Calculated properties

## the gas-phase oxidative addition W(CO)5 + H2O → WH(OH)(CO)5
PBE0-D3(BJ)//ωB97X-D3(BJ) results
remark: the same calculation in ωB97M-V missed its lab check on transition metals' reaction enthalpies
enthalpy change from reactants to products at 298 K: -3.2 kJ/mol

## gas-phase formation of Mo(OOH)F5 and HF from MoF6 and H2O2 by protonolysis
r2SCAN-D4//ωB97X-D3(BJ) results
remark: the same calculation in ωB97M-V missed its lab check on transition metals' reaction enthalpies
enthalpy change from reactants to products at 298 K: -6.9 kJ/mol

## gas-phase reaction Mo(CO)5 + HOSiH2OSiH2OH → MoH(OSiH2OSiH2OH)(CO)5, second reactant: a molecular model of a pair of neighbouring silanols; surface modeled: silica
r2SCAN-D4//ωB97X-D3(BJ) results
remark: not checked against measurements; the product's new H bridges the metal and a ligand's carbon
enthalpy change from reactants to products at 298 K: 14.6 kJ/mol

## the gas-phase reaction AsH2(OtBu) → AsH + tBuOH
r2SCAN-D4//PBE0-D3(BJ) results
remark: not checked against measurements
reaction enthalpy change, ΔH_rxn (298 K): 124.6 kJ/mol

## gas-phase formation of SiHCl(CH3)2 and Al(CH3)Cl2 from SiH(CH3)3 and AlCl3 via ligand exchange
PW6B95-D3(BJ)//ωB97X-D3(BJ) results
remark: not checked against measurements
enthalpy change from reactants to products at 298 K: 29.6 kJ/mol

## gas-phase formation of TaClF4 and BCl2F from TaF5 and BCl3 via ligand exchange
ωB97M-V//ωB97X-D3(BJ) results
remark: not checked against measurements
enthalpy change from reactants to products at 298 K: -29.3 kJ/mol
reaction Gibbs energy ΔrG at 100 °C and 1 bar: -35.5 kJ/mol
reaction Gibbs energy ΔrG at 200 °C and 1 bar: -37.0 kJ/mol
reaction Gibbs energy ΔrG at 300 °C and 1 bar: -38.5 kJ/mol
reaction Gibbs energy ΔrG at 400 °C and 1 bar: -39.9 kJ/mol

## gas-phase reaction SiH3(NsBu2) + NH3 → SiH2(NH2)(NsBu2) + H2
ωB97M(2)//PBE0-D3(BJ) results
reaction enthalpy change, ΔH_rxn (298 K): -53.0 kJ/mol

## gas-phase protolysis Ru(C2H5)Cp(CO)2 + HCOOH → Ru(C2H5)(HCOO)(CO)2 + CpH
PW6B95-D3(BJ)//ωB97X-D3(BJ) results
remark: the same calculation in ωB97M-V missed its lab check on transition metals' reaction enthalpies
enthalpy change from reactants to products at 298 K: 88.3 kJ/mol

## the gas-phase reaction cyclo[C(CH2CH3)CH2CH2CH2CH] → cyclo[C(CH2CH3)CH2CH2CHCH] + H
optB88-vdW//PBE0-D3(BJ) results
remark: not checked against measurements
molar enthalpy of reaction at 298 K: 336.6 kJ/mol

## gas-phase protolysis Pt(CH3)2(cod) + HCl → Pt(CH3)(cod)Cl + CH4, cod: 1,5-cyclooctadiene
PW6B95-D3(BJ)//ωB97X-D3(BJ) results
remark: the same calculation in ωB97M-V missed its lab check on transition metals' reaction enthalpies
enthalpy change from reactants to products at 298 K: -128.4 kJ/mol

## gas-phase reaction La(OEt)3 → LaH(OEt)2 + MeCHO
r2SCAN-D4//PBE0-D3(BJ) results
remark: not checked against measurements
reaction enthalpy change, ΔH_rxn (298 K): 246.9 kJ/mol

## gas-phase reaction CH3CH(CH3)NHCCH → CH3CHNHCCH + CH3
r2SCAN+rVV10//PBE0-D3(BJ) results
remark: not checked against measurements
molar enthalpy of reaction at 298 K: 313.8 kJ/mol